Calculations on the oxidative addition step Ir(acac)(CO) (g) + HI (g) → IrH(acac)I(CO) (g) (acac: acetylacetonate) with ωB97X-D3(BJ) yield a Hirshfeld charge q_Ir in reactant 1 of 0.11 e, a length of the reacting I–H bond in the second reactant of 1.61 Å, a Mayer bond order (MBO) of the reactive I–H bond in the second reactant of 0.99 and an I Hirshfeld charge (reactant 2) of -0.06 e.

Calculations on the gas-phase oxidative addition Ir(acac) + H2O → IrH(acac)(OH) (acac: acetylacetonate) with ωB97X-D3(BJ) yield a Hirshfeld charge q_Ir in reactant 1 of 0.05 e, a length of the reacting O–H bond in the second reactant of 0.96 Å, a Mayer bond order (MBO) of the reactive O–H bond in the second reactant of 1.00 and an O Hirshfeld charge (reactant 2) of -0.33 e.

With ωB97X-D3(BJ), we obtain for the oxidative addition reaction Ir(Me-amd)(CO)2(g) + NH3(g) → IrH(Me-amd)(NH2)(CO)2(g) (Me-amd: N,N'-dimethylacetamidinate) a Hirshfeld charge q_Ir in reactant 1 of 0.06 e, a length of the reacting N–H bond in the second reactant of 1.01 Å, a Mayer bond order (MBO) of the reactive N–H bond in the second reactant of 1.00 and a N Hirshfeld charge (reactant 2) of -0.33 e.

With ωB97X-D3(BJ), we obtain for the reaction Ir(acac) + CH3CH2I → Ir(C2H5)(acac)I in the gas phase (acac: acetylacetonate) a Hirshfeld charge q_Ir in reactant 1 of 0.05 e, a length of the reacting C–I bond in the second reactant of 2.13 Å, a Mayer bond order (MBO) of the reactive C–I bond in the second reactant of 1.03 and a Hirshfeld atomic charge of C at the reaction center in reactant 2 of -0.08 e.